Relaxed structures from a DFT study of Ca on Y's site next to Hf on Y's site in Y2O3 (Ia-3)

They can include metastable forms and reference structures, such as a clean host or a free molecule. Learned potentials proposed many of the starting structures, and made any amorphous part.

A periodic cell (CaHfO96Y62, charge +1, net moment 1 μB), relaxed in HSE06:
160
Lattice="0 -10.5872 -10.5872 10.5872 0 10.5872 -10.5872 -10.5872 0" pbc="T T T"
O -1.602 -11.869 -9.43
O -4.124 -14.266 -9.315
O -6.575 -17.043 -8.987
Y -7.939 -18.525 -7.944
Y -4.948 -15.892 -7.942
Y -2.654 -13.232 -7.933
Y -0.345 -10.586 -7.941
O -6.568 -14.71 -6.898
O -4.027 -11.738 -6.889
O 1.272 -9.429 -6.897
O -6.435 -19.57 -6.573
O -1.16 -12.189 -6.563
O -4.164 -17.417 -6.508
O -8.983 -17.148 -6.458
O -1.608 -9.314 -6.455
O -3.698 -14.583 -6.437
Y -5.302 -13.223 -5.632
Y 0.003 -7.939 -5.646
Y -7.939 -15.534 -5.296
Y -2.646 -10.927 -5.296
Y 2.648 -10.239 -5.294
Y -2.756 -16.174 -5.207
Y -5.304 -18.522 -4.944
Y -0.002 -13.226 -4.95
O -3.692 -19.902 -4.137
O -1.179 -17.461 -4.094
O -6.906 -17.145 -4.12
O -1.622 -14.583 -4.104
O 1.603 -11.854 -4.131
O -3.685 -9.312 -4.121
O -6.449 -14.274 -4.016
O -4.135 -12.18 -3.987
O 1.144 -8.986 -4.016
O -1.157 -6.905 -4.021
O -9.315 -14.716 -3.686
O 1.264 -14.718 -3.696
O -1.264 -11.73 -3.695
O 4.014 -9.429 -3.686
O -4.043 -17.04 -3.627
Y -0.346 -15.874 -2.654
Y -2.638 -7.934 -2.655
Y -2.655 -18.544 -2.643
Y -5.654 -15.869 -2.625
Y -7.934 -13.234 -2.646
Y -2.618 -13.202 -2.625
Y 2.65 -13.236 -2.644
Y -4.927 -10.572 -2.636
Y 0.348 -10.6 -2.644
Y 5.636 -10.592 -2.649
Y 2.638 -7.942 -2.646
Y -0.343 -5.291 -2.643
O -1.269 -20.02 -1.611
O 1.274 -17.044 -1.618
O -4.02 -14.672 -1.603
O -6.534 -11.741 -1.596
O 4.019 -11.747 -1.603
O 1.266 -6.457 -1.596
O -1.343 -9.526 -1.519
O -1.149 -14.278 -1.269
O -9.422 -12.197 -1.264
O 1.158 -12.198 -1.275
O 6.454 -8.982 -1.271
O 4.126 -6.898 -1.26
O -1.16 -3.697 -1.258
O -1.602 -17.148 -1.182
O 3.692 -14.62 -1.162
O 6.896 -11.859 -1.159
O 1.575 -9.32 -1.157
O -4.035 -9.02 -1.217
O -1.6 -6.584 -1.164
O -6.89 -14.601 -1.138
O -3.602 -11.76 -1.074
Y 0 -18.529 -0.351
Y -5.284 -13.215 -0.335
Y 5.295 -13.236 -0.343
Y -0.012 -7.948 -0.332
Y 2.644 -16.228 0.002
Y -2.648 -15.529 -0.006
Y -7.935 -10.929 0.004
Y 2.638 -10.936 0
Hf -2.64 -10.215 0.006
Y 7.938 -10.246 0
Y 2.654 -5.648 -0.01
Y -2.665 -4.972 0.009
Y -0.006 -13.223 0.339
Y -5.285 -7.939 0.34
Y 5.293 -7.943 0.348
Y -0.002 -2.64 0.339
O 1.595 -14.605 1.145
O -1.699 -11.779 1.062
O -3.745 -6.559 1.132
O 1.617 -4.014 1.15
O -6.886 -9.318 1.163
O 3.675 -9.314 1.162
O -1.235 -9.08 1.172
O 6.896 -6.56 1.151
O 1.152 -17.482 1.264
O -4.143 -14.277 1.266
O -6.452 -12.192 1.273
O 4.123 -12.188 1.268
O 9.426 -8.985 1.265
O 1.143 -6.913 1.274
O -3.985 -9.594 1.437
O -1.278 -14.687 1.598
O 1.236 -11.745 1.597
O 6.559 -9.429 1.602
O 4.011 -6.457 1.617
O -1.27 -4.178 1.637
O 1.273 -1.155 1.602
Y 0.34 -15.874 2.642
Y -2.674 -13.22 2.637
Y 2.639 -13.235 2.644
Y -5.634 -10.598 2.637
Y -0.371 -10.568 2.639
Y 4.946 -10.589 2.642
Ca -2.725 -8.011 2.646
Y 2.645 -7.954 2.647
Y 7.941 -7.94 2.643
Y 5.637 -5.294 2.647
Y 0.427 -5.233 2.607
Y 2.662 -2.626 2.652
O -4.023 -11.733 3.695
O 1.281 -9.447 3.688
O 9.314 -6.447 3.685
O -1.298 -6.272 3.713
O 4.02 -4.139 3.691
O 1.156 -14.277 4.02
O -1.162 -12.196 3.986
O 4.132 -8.98 4.026
O 6.453 -6.895 4.025
O 1.18 -3.668 4.021
O 3.687 -11.855 4.131
O 1.511 -6.563 4.142
O 6.901 -4.014 4.125
O 3.697 -1.265 4.132
O -1.544 -9.324 4.171
Y 0.03 -8.029 5.002
Y 5.297 -2.645 4.953
Y -2.64 -10.926 5.294
Y 2.669 -10.26 5.296
Y 7.944 -5.637 5.289
Y 2.643 -4.943 5.302
Y -0.001 -13.236 5.631
Y 5.298 -7.939 5.637
O 3.681 -6.571 6.44
O 1.611 -11.86 6.458
O 8.985 -4.026 6.452
O 1.162 -8.998 6.569
O 4.13 -3.695 6.56
O 6.454 -1.608 6.566
O -1.265 -11.751 6.891
O 4.038 -9.434 6.909
O 6.569 -6.464 6.908
Y 4.95 -5.293 7.941
Y 7.94 -2.652 7.944
Y 0.346 -10.608 7.952
Y 2.658 -7.944 7.951
O 6.563 -4.141 8.982
O 4.155 -6.923 9.308
O 1.607 -9.321 9.427

A periodic cell (CaHfO96Y62), relaxed in HSE06:
160
Lattice="0 -10.5872 -10.5872 10.5872 0 10.5872 -10.5872 -10.5872 0" pbc="T T T"
O -1.601 -11.854 -9.43
O -4.129 -14.257 -9.321
O -6.578 -17.048 -8.982
Y -7.934 -18.53 -7.94
Y -4.944 -15.894 -7.944
Y -2.649 -13.236 -7.943
Y -0.347 -10.589 -7.942
O -6.568 -14.71 -6.902
O -4.027 -11.737 -6.889
O 1.27 -9.429 -6.895
O -6.441 -19.581 -6.571
O -1.158 -12.188 -6.562
O -4.192 -17.428 -6.527
O -8.983 -17.149 -6.455
O -3.685 -14.589 -6.45
O -1.609 -9.314 -6.451
Y -5.293 -13.233 -5.64
Y 0.004 -7.941 -5.646
Y -2.657 -16.231 -5.306
Y -7.935 -15.532 -5.297
Y -2.645 -10.933 -5.298
Y 2.651 -10.243 -5.294
Y -5.289 -18.514 -4.95
Y 0 -13.241 -4.949
O -3.691 -19.903 -4.133
O -6.907 -17.146 -4.124
O -1.61 -14.599 -4.118
O 1.604 -11.859 -4.129
O -3.682 -9.314 -4.122
O -1.161 -17.49 -4.004
O -6.448 -14.274 -4.021
O -4.135 -12.184 -3.992
O 1.143 -8.988 -4.017
O -1.156 -6.907 -4.022
O -4.027 -17.04 -3.657
O -9.314 -14.716 -3.689
O 1.27 -14.727 -3.689
O -1.266 -11.738 -3.694
O 4.013 -9.431 -3.685
Y -2.636 -7.936 -2.652
Y -2.649 -18.526 -2.645
Y -5.638 -15.876 -2.641
Y -0.349 -15.886 -2.648
Y -7.934 -13.23 -2.649
Y -2.622 -13.223 -2.641
Y 2.651 -13.242 -2.646
Y -4.926 -10.575 -2.639
Y 0.347 -10.605 -2.646
Y 5.638 -10.586 -2.65
Y 2.644 -7.94 -2.647
Y -0.342 -5.29 -2.645
O -1.267 -20.02 -1.602
O 1.276 -17.043 -1.605
O -4.021 -14.678 -1.599
O -6.532 -11.741 -1.597
O 4.018 -11.747 -1.604
O 1.266 -6.457 -1.6
O -1.344 -9.527 -1.528
O -1.156 -14.275 -1.266
O -9.418 -12.192 -1.272
O 1.157 -12.201 -1.274
O 6.449 -8.985 -1.265
O 4.129 -6.896 -1.267
O -1.155 -3.693 -1.275
O 3.693 -14.622 -1.158
O 6.899 -11.856 -1.16
O 1.577 -9.323 -1.161
O -4.036 -9.021 -1.222
O -1.597 -6.582 -1.166
O -1.605 -17.147 -1.146
O -6.891 -14.601 -1.144
O -3.602 -11.765 -1.081
Y 0 -18.529 -0.347
Y -5.287 -13.218 -0.337
Y 5.296 -13.234 -0.347
Y -0.01 -7.951 -0.335
Y 2.648 -16.233 0.004
Y -2.648 -15.527 0.001
Y -7.94 -10.935 0.003
Y 2.64 -10.936 0.001
Hf -2.642 -10.217 0.011
Y 7.939 -10.241 -0.001
Y 2.64 -5.639 0.002
Y -2.66 -4.96 0.007
Y -0.008 -13.222 0.34
Y -5.278 -7.943 0.345
Y 5.291 -7.941 0.345
Y -0.003 -2.652 0.345
O 1.594 -14.607 1.146
O -1.704 -11.785 1.062
O -3.754 -6.544 1.108
O -6.889 -9.323 1.166
O 3.686 -9.319 1.152
O -1.229 -9.089 1.158
O 6.896 -6.558 1.159
O 1.601 -4.028 1.158
O 1.154 -17.485 1.271
O -4.145 -14.275 1.269
O -6.46 -12.202 1.272
O 4.121 -12.19 1.267
O 9.427 -8.979 1.272
O 1.132 -6.923 1.273
O -3.986 -9.599 1.43
O -1.277 -14.687 1.603
O 1.236 -11.748 1.595
O 6.561 -9.426 1.608
O 4.017 -6.45 1.603
O -1.274 -4.134 1.6
O 1.27 -1.158 1.604
Y 0.343 -15.875 2.643
Y -2.674 -13.219 2.64
Y 2.639 -13.231 2.646
Y -5.635 -10.603 2.634
Y -0.375 -10.558 2.645
Y 4.943 -10.588 2.645
Y 2.644 -7.94 2.65
Y 7.938 -7.94 2.644
Y 5.634 -5.294 2.647
Y 2.64 -2.655 2.647
Ca -2.657 -7.931 2.655
Y 0.33 -5.301 2.663
O -4.027 -11.738 3.694
O 1.273 -9.432 3.667
O -1.24 -6.407 3.747
O 9.315 -6.446 3.686
O 4.025 -4.135 3.692
O 1.158 -14.279 4.02
O -1.161 -12.208 3.984
O 4.138 -8.982 4.025
O 6.452 -6.894 4.027
O 1.16 -3.688 4.027
O 3.684 -11.854 4.131
O 1.626 -6.566 4.13
O 6.902 -4.016 4.127
O 3.689 -1.272 4.13
O -1.55 -9.351 4.166
Y -0.02 -7.933 4.942
Y 5.293 -2.643 4.952
Y -2.637 -10.919 5.289
Y 2.643 -10.235 5.288
Y 7.943 -5.637 5.29
Y 2.648 -4.952 5.292
Y -0.001 -13.233 5.63
Y 5.295 -7.941 5.64
O 1.61 -11.857 6.449
O 8.986 -4.027 6.447
O 3.698 -6.566 6.455
O 1.169 -8.984 6.562
O 4.139 -3.693 6.566
O 6.451 -1.606 6.567
O -1.264 -11.749 6.888
O 4.04 -9.432 6.908
O 6.574 -6.464 6.91
Y 0.349 -10.586 7.935
Y 2.646 -7.944 7.938
Y 4.952 -5.297 7.946
Y 7.942 -2.646 7.939
O 6.565 -4.133 8.977
O 4.156 -6.925 9.314
O 1.609 -9.32 9.43

A periodic cell (CaHfO96Y62, charge -1, net moment 1 μB), relaxed in HSE06:
160
Lattice="0 -10.5872 -10.5872 10.5872 0 10.5872 -10.5872 -10.5872 0" pbc="T T T"
O -1.601 -11.848 -9.445
O -4.132 -14.283 -9.323
O -6.524 -17.154 -9.04
Y -8.034 -18.629 -8.028
Y -0.294 -10.525 -8.02
Y -4.961 -15.906 -7.947
Y -2.632 -13.224 -7.94
O -6.569 -14.742 -6.926
O -4.023 -11.739 -6.902
O 1.252 -9.452 -6.809
O -6.475 -19.593 -6.6
O -1.153 -12.189 -6.569
O -4.185 -17.421 -6.546
O -8.991 -17.172 -6.478
O -3.689 -14.596 -6.463
O -1.611 -9.304 -6.459
Y -5.288 -13.237 -5.646
Y -0.003 -7.944 -5.627
Y -2.652 -16.23 -5.304
Y -7.941 -15.554 -5.307
Y -2.633 -10.927 -5.308
Y 2.652 -10.251 -5.285
Y -5.296 -18.518 -4.976
Y -0.007 -13.238 -4.954
O -3.693 -19.9 -4.138
O -6.905 -17.155 -4.134
O -1.607 -14.61 -4.12
O 1.603 -11.866 -4.122
O -3.683 -9.31 -4.105
O -1.155 -17.492 -4.003
O -6.455 -14.281 -4.035
O -4.146 -12.181 -4.023
O 1.15 -8.979 -3.998
O -1.17 -6.895 -4.01
O -4.029 -17.048 -3.671
O -9.316 -14.729 -3.693
O 1.274 -14.731 -3.679
O -1.272 -11.745 -3.693
O 4.023 -9.427 -3.69
Y 5.641 -10.58 -2.656
Y -2.634 -18.523 -2.635
Y -5.641 -15.88 -2.649
Y -0.342 -15.9 -2.628
Y -7.939 -13.222 -2.64
Y -2.649 -13.227 -2.645
Y 2.641 -13.242 -2.644
Y -4.963 -10.582 -2.633
Y 0.337 -10.588 -2.645
Y -2.654 -7.917 -2.634
Y 2.647 -7.943 -2.645
Y -0.343 -5.292 -2.643
O -1.259 -20.032 -1.599
O 1.317 -17.05 -1.599
O -4.031 -14.705 -1.603
O 4.019 -11.752 -1.607
O -6.577 -11.736 -1.612
O -1.305 -9.426 -1.621
O 1.271 -6.453 -1.606
O -1.163 -14.273 -1.266
O -9.441 -12.187 -1.261
O 1.154 -12.197 -1.268
O 6.447 -8.983 -1.269
O 4.135 -6.897 -1.271
O -1.169 -3.698 -1.274
O -6.902 -14.606 -1.159
O 3.701 -14.635 -1.156
O 6.89 -11.857 -1.165
O -3.7 -11.821 -1.16
O 1.597 -9.325 -1.157
O -4.22 -8.884 -1.204
O -1.59 -17.157 -1.14
O -1.602 -6.563 -1.147
Y 0.064 -18.609 -0.292
Y -5.314 -13.207 -0.346
Y 5.298 -13.232 -0.349
Y -0.005 -7.953 -0.335
Y 2.655 -16.237 0.012
Y -2.647 -15.539 -0.005
Y 2.64 -10.937 0
Y -2.648 -10.211 0.027
Y 7.929 -10.231 0.001
Y 2.642 -5.644 -0.001
Y -2.663 -4.951 -0.011
Y -8.027 -10.879 0.054
Y 5.288 -7.938 0.347
Y -0.007 -13.23 0.352
Hf -5.276 -7.94 0.363
Y 0 -2.664 0.355
O -6.744 -9.253 1.03
O -3.853 -6.595 1
O 1.619 -14.6 1.151
O -1.627 -11.857 1.154
O 3.682 -9.319 1.151
O -1.122 -9.036 1.234
O 6.882 -6.553 1.16
O 1.61 -4.049 1.159
O 1.152 -17.404 1.26
O -4.15 -14.263 1.268
O -6.471 -12.158 1.274
O 4.134 -12.195 1.265
O 9.324 -8.934 1.262
O 1.159 -6.908 1.271
O -4.106 -9.356 1.502
O -1.275 -14.718 1.602
O 1.267 -11.75 1.604
O 6.535 -9.424 1.608
O 4.023 -6.449 1.602
O -1.281 -4.151 1.597
O 1.258 -1.268 1.646
Y -2.647 -13.231 2.642
Y 2.643 -13.232 2.644
Y -5.619 -10.574 2.631
Y 4.942 -10.588 2.643
Y 2.647 -7.94 2.646
Y 5.636 -5.286 2.644
Y 0.341 -15.876 2.651
Y -0.353 -10.568 2.652
Ca -2.637 -7.928 2.652
Y 7.918 -7.935 2.654
Y 0.344 -5.304 2.662
Y 2.653 -2.665 2.65
O -4.016 -11.719 3.666
O 1.29 -9.43 3.673
O -1.236 -6.396 3.748
O 9.308 -6.442 3.699
O 4.034 -4.146 3.707
O 1.166 -14.278 4.024
O -1.161 -12.216 4.018
O 4.147 -8.982 4.022
O 6.436 -6.88 4.035
O 1.17 -3.701 4.037
O 3.69 -11.864 4.131
O 1.637 -6.566 4.135
O 6.9 -4.012 4.136
O 3.7 -1.278 4.138
O -1.547 -9.35 4.177
Y -0.014 -7.932 4.938
Y 5.296 -2.641 4.95
Y -2.631 -10.918 5.285
Y 2.648 -10.238 5.281
Y 7.939 -5.631 5.294
Y 2.652 -4.953 5.303
Y 0.001 -13.238 5.636
Y 5.3 -7.94 5.644
O 1.607 -11.859 6.443
O 1.179 -8.973 6.54
O 3.711 -6.558 6.478
O 8.984 -4.023 6.453
O 4.149 -3.691 6.576
O 6.453 -1.601 6.559
O -1.268 -11.751 6.889
O 4.036 -9.429 6.879
O 6.566 -6.442 6.902
Y 0.353 -10.584 7.921
Y 2.658 -7.958 7.929
Y 7.945 -2.636 7.936
Y 4.96 -5.298 7.955
O 6.567 -4.126 8.971
O 1.641 -9.333 9.32
O 4.228 -6.977 9.394

A periodic cell (CaHfO96Y62, charge +1, net moment 1 μB), relaxed in DD-r2SCAN (26.7% exact exchange):
160
Lattice="0 -10.5661 -10.5661 10.5661 0 10.5661 -10.5661 -10.5661 0" pbc="T T T"
O -1.6 -11.844 -9.41
O -4.116 -14.24 -9.296
O -6.561 -17.011 -8.969
Y -7.924 -18.489 -7.927
Y -4.939 -15.862 -7.924
Y -2.647 -13.207 -7.917
Y -0.344 -10.565 -7.925
O -6.554 -14.681 -6.884
O -4.019 -11.716 -6.875
O 1.269 -9.41 -6.882
O -6.423 -19.532 -6.559
O -4.155 -17.385 -6.491
O -1.158 -12.165 -6.549
O -8.965 -17.114 -6.444
O -3.689 -14.556 -6.424
O -1.606 -9.296 -6.441
Y -5.291 -13.197 -5.619
Y 0.002 -7.923 -5.632
Y -7.923 -15.505 -5.285
Y -2.642 -10.905 -5.285
Y 2.641 -10.221 -5.282
Y -2.758 -16.141 -5.188
Y -5.295 -18.487 -4.934
Y -0.002 -13.2 -4.941
O -3.685 -19.864 -4.127
O -1.182 -17.425 -4.089
O -6.894 -17.111 -4.11
O -1.621 -14.554 -4.096
O 1.599 -11.831 -4.121
O -3.677 -9.295 -4.111
O -6.436 -14.246 -4.008
O -4.127 -12.157 -3.978
O 1.141 -8.968 -4.007
O -1.155 -6.892 -4.012
O -9.297 -14.687 -3.677
O 1.261 -14.69 -3.689
O -1.263 -11.707 -3.687
O 4.005 -9.412 -3.676
O -4.038 -17.008 -3.615
Y -2.647 -18.508 -2.638
Y -5.643 -15.838 -2.617
Y -0.344 -15.845 -2.65
Y -7.918 -13.208 -2.639
Y -2.613 -13.174 -2.618
Y 2.644 -13.211 -2.639
Y -4.919 -10.551 -2.629
Y 0.344 -10.579 -2.637
Y 5.623 -10.571 -2.642
Y -2.632 -7.92 -2.648
Y 2.631 -7.927 -2.639
Y -0.34 -5.281 -2.638
O -1.266 -19.981 -1.607
O 1.271 -17.011 -1.615
O -4.013 -14.643 -1.601
O -6.521 -11.717 -1.592
O 4.011 -11.725 -1.599
O 1.262 -6.445 -1.591
O -1.342 -9.51 -1.512
O -1.147 -14.25 -1.266
O -9.402 -12.173 -1.26
O 1.155 -12.174 -1.271
O 6.441 -8.965 -1.267
O 4.117 -6.885 -1.256
O -1.157 -3.69 -1.255
O -1.6 -17.115 -1.178
O 3.684 -14.592 -1.159
O 6.883 -11.836 -1.156
O 1.571 -9.302 -1.152
O -4.024 -9.004 -1.211
O -1.597 -6.571 -1.161
O -6.877 -14.572 -1.134
O -3.593 -11.735 -1.07
Y 0 -18.492 -0.347
Y -5.273 -13.188 -0.332
Y 5.285 -13.212 -0.339
Y -0.014 -7.933 -0.327
Y 2.639 -16.194 0.002
Y -2.643 -15.501 -0.005
Y -7.92 -10.906 0.005
Y 2.633 -10.913 0.001
Hf -2.635 -10.196 0.007
Y 7.922 -10.227 0.002
Y 2.649 -5.636 -0.01
Y -2.656 -4.965 0.011
Y -0.007 -13.197 0.337
Y -5.273 -7.925 0.34
Y 5.281 -7.928 0.347
Y -0.004 -2.635 0.338
O 1.592 -14.576 1.143
O -1.697 -11.754 1.06
O -3.732 -6.549 1.135
O 6.882 -6.547 1.15
O 1.617 -4.005 1.146
O -6.872 -9.3 1.161
O 3.666 -9.296 1.162
O -1.239 -9.061 1.171
O 1.15 -17.448 1.263
O -4.134 -14.248 1.264
O -6.438 -12.168 1.272
O 4.114 -12.165 1.266
O 9.407 -8.966 1.264
O 1.141 -6.899 1.272
O -3.978 -9.581 1.433
O -1.276 -14.657 1.596
O 1.233 -11.72 1.595
O 6.545 -9.411 1.601
O 4.002 -6.444 1.615
O -1.264 -4.167 1.634
O 1.27 -1.153 1.6
Y 0.338 -15.843 2.638
Y -2.668 -13.193 2.631
Y 2.633 -13.209 2.639
Y -5.622 -10.578 2.633
Y 4.937 -10.568 2.638
Y -0.37 -10.545 2.634
Ca -2.73 -8.007 2.643
Y 2.638 -7.936 2.646
Y 7.924 -7.924 2.639
Y 5.624 -5.284 2.642
Y 0.431 -5.219 2.597
Y 2.658 -2.62 2.647
O -4.015 -11.709 3.689
O 1.277 -9.428 3.683
O 9.296 -6.434 3.678
O -1.312 -6.263 3.684
O 4.011 -4.132 3.684
O 1.154 -14.249 4.013
O -1.16 -12.17 3.979
O 4.123 -8.962 4.02
O 6.439 -6.881 4.018
O 1.176 -3.66 4.013
O 3.679 -11.832 4.123
O 1.503 -6.549 4.134
O 6.887 -4.006 4.117
O 3.69 -1.263 4.126
O -1.543 -9.301 4.163
Y 5.286 -2.641 4.946
Y 0.031 -8.013 4.999
Y -2.635 -10.903 5.285
Y 2.663 -10.242 5.288
Y 7.928 -5.624 5.28
Y 2.636 -4.938 5.291
Y -0.001 -13.209 5.618
Y 5.288 -7.924 5.625
O 1.608 -11.837 6.446
O 3.673 -6.559 6.428
O 8.967 -4.018 6.44
O 4.122 -3.689 6.548
O 1.161 -8.981 6.558
O 6.441 -1.605 6.554
O -1.262 -11.727 6.879
O 4.03 -9.416 6.897
O 6.556 -6.452 6.895
Y 0.344 -10.587 7.938
Y 2.653 -7.929 7.936
Y 4.942 -5.284 7.926
Y 7.924 -2.647 7.929
O 6.551 -4.134 8.965
O 4.148 -6.911 9.291
O 1.604 -9.303 9.41

A periodic cell (CaHfO96Y62), relaxed in DD-r2SCAN (26.7% exact exchange):
160
Lattice="0 -10.5661 -10.5661 10.5661 0 10.5661 -10.5661 -10.5661 0" pbc="T T T"
O -1.599 -11.83 -9.41
O -4.121 -14.23 -9.302
O -6.564 -17.015 -8.964
Y -7.919 -18.492 -7.923
Y -4.935 -15.863 -7.927
Y -2.644 -13.21 -7.926
Y -0.345 -10.567 -7.925
O -6.554 -14.681 -6.888
O -4.02 -11.714 -6.875
O 1.267 -9.411 -6.88
O -6.429 -19.542 -6.557
O -4.183 -17.396 -6.514
O -1.156 -12.164 -6.548
O -8.965 -17.114 -6.441
O -3.678 -14.561 -6.437
O -1.607 -9.296 -6.437
Y -5.283 -13.207 -5.626
Y 0.003 -7.925 -5.632
Y -2.652 -16.198 -5.295
Y -7.919 -15.503 -5.286
Y -2.641 -10.909 -5.286
Y 2.644 -10.224 -5.283
Y -5.28 -18.478 -4.941
Y -0.002 -13.215 -4.941
O -3.684 -19.864 -4.123
O -6.894 -17.112 -4.115
O -1.609 -14.571 -4.109
O 1.599 -11.835 -4.119
O -3.675 -9.296 -4.112
O -1.159 -17.455 -3.996
O -6.436 -14.246 -4.012
O -4.128 -12.16 -3.983
O 1.139 -8.97 -4.008
O -1.154 -6.893 -4.014
O -9.295 -14.687 -3.681
O 1.267 -14.697 -3.681
O -1.265 -11.715 -3.686
O 4.004 -9.413 -3.677
O -4.019 -17.006 -3.649
Y -2.644 -18.49 -2.639
Y -0.347 -15.855 -2.642
Y -5.625 -15.844 -2.634
Y -7.918 -13.204 -2.643
Y -2.618 -13.195 -2.634
Y 2.644 -13.216 -2.64
Y -4.919 -10.553 -2.632
Y 0.342 -10.583 -2.639
Y 5.625 -10.565 -2.643
Y -2.63 -7.922 -2.646
Y 2.637 -7.925 -2.64
Y -0.339 -5.28 -2.64
O -1.265 -19.98 -1.598
O 1.273 -17.009 -1.601
O -4.014 -14.649 -1.595
O -6.519 -11.717 -1.593
O 4.01 -11.724 -1.6
O 1.262 -6.444 -1.596
O -1.343 -9.51 -1.522
O -1.155 -14.246 -1.263
O -9.4 -12.167 -1.268
O 1.154 -12.177 -1.271
O 6.435 -8.967 -1.262
O 4.121 -6.882 -1.264
O -1.153 -3.686 -1.272
O 3.685 -14.593 -1.155
O 6.885 -11.833 -1.157
O 1.573 -9.304 -1.157
O -4.025 -9.005 -1.215
O -1.595 -6.569 -1.164
O -1.602 -17.112 -1.144
O -6.878 -14.572 -1.141
O -3.594 -11.74 -1.076
Y 0 -18.492 -0.343
Y -5.276 -13.19 -0.333
Y 5.285 -13.208 -0.343
Y -0.011 -7.935 -0.331
Y 2.643 -16.2 0.004
Y -2.643 -15.498 0.001
Y -7.925 -10.911 0.004
Y 2.634 -10.912 0.002
Hf -2.638 -10.197 0.012
Y 7.923 -10.222 0
Y 2.634 -5.626 0.003
Y -2.654 -4.952 0.008
Y -0.01 -13.195 0.339
Y -5.267 -7.929 0.345
Y 5.28 -7.925 0.344
Y -0.003 -2.646 0.343
O 1.59 -14.578 1.144
O -1.702 -11.759 1.059
O -3.743 -6.533 1.107
O -6.876 -9.305 1.164
O 3.678 -9.3 1.15
O -1.232 -9.071 1.155
O 6.882 -6.545 1.157
O 1.597 -4.02 1.156
O 1.151 -17.451 1.269
O -4.137 -14.246 1.267
O -6.447 -12.177 1.271
O 4.112 -12.166 1.265
O 9.408 -8.961 1.27
O 1.13 -6.909 1.271
O -3.976 -9.582 1.428
O -1.275 -14.657 1.601
O 1.232 -11.723 1.593
O 6.548 -9.407 1.605
O 4.009 -6.437 1.601
O -1.271 -4.125 1.598
O 1.267 -1.156 1.602
Y 0.34 -15.843 2.638
Y -2.669 -13.192 2.634
Y 2.633 -13.204 2.641
Y -5.622 -10.581 2.631
Y 4.935 -10.567 2.64
Y -0.374 -10.536 2.639
Ca -2.653 -7.918 2.649
Y 2.639 -7.924 2.645
Y 7.922 -7.924 2.639
Y 5.621 -5.283 2.642
Y 2.635 -2.649 2.643
Y 0.327 -5.291 2.657
O -4.02 -11.715 3.688
O 1.269 -9.413 3.659
O -1.24 -6.396 3.737
O 9.296 -6.433 3.679
O 4.017 -4.126 3.685
O 1.155 -14.251 4.013
O -1.159 -12.183 3.977
O 4.129 -8.964 4.018
O 6.438 -6.88 4.02
O 1.157 -3.681 4.02
O 3.676 -11.831 4.123
O 1.622 -6.553 4.123
O 6.888 -4.008 4.119
O 3.681 -1.269 4.123
O -1.551 -9.332 4.156
Y -0.021 -7.917 4.933
Y 5.282 -2.639 4.945
Y -2.633 -10.896 5.279
Y 2.637 -10.217 5.278
Y 7.927 -5.624 5.281
Y 2.642 -4.944 5.282
Y -0.001 -13.206 5.618
Y 5.284 -7.925 5.628
O 1.607 -11.834 6.436
O 3.69 -6.553 6.442
O 8.967 -4.019 6.435
O 1.165 -8.965 6.549
O 4.13 -3.685 6.554
O 6.438 -1.604 6.554
O -1.262 -11.726 6.875
O 4.031 -9.413 6.895
O 6.561 -6.452 6.898
Y 0.346 -10.565 7.92
Y 2.639 -7.927 7.922
Y 4.943 -5.287 7.931
Y 7.926 -2.641 7.925
O 6.552 -4.125 8.96
O 4.147 -6.912 9.297
O 1.606 -9.301 9.411
